Simulation summary

r2SCAN run on BaSnO3 (Pm-3m), cubic perovskite structure, in tension along [111], other stresses relaxed finished: E (small strain) = 256 GPa
r2SCAN run on cubic Ru (#225), [100] compression with full transverse and shear relaxation finished: E (small strain) = 340 GPa
r2SCAN run on cubic VN (#225), under [100] uniaxial tensile stress (remark: in r2SCAN the structure is unstable, or nearly so, even before it's strained) finished: E (small strain) = 575 GPa
r2SCAN run on NbSi2 (P6222), C40 structure, in tension along [0001], other stresses relaxed finished: E (small strain) = 424 GPa
r2SCAN run on NbN (Fm-3m), in compression along [111], other stresses relaxed (remark: in r2SCAN the structure is unstable, or nearly so, even before it's strained) finished: E (small strain) = 184 GPa
r2SCAN run on hexagonal Zr (#194), under [2-1-10] uniaxial tensile stress finished: E (small strain) = 117 GPa
r2SCAN run on orthorhombic TiSi2 (#63), C49-type, a < c < b, tensile loading in the [100] direction, all other stress components zero finished: E (small strain) = 248 GPa
PBEsol run on Co (Fm-3m), in tension along [110], other stresses relaxed finished: E (small strain) = 327 GPa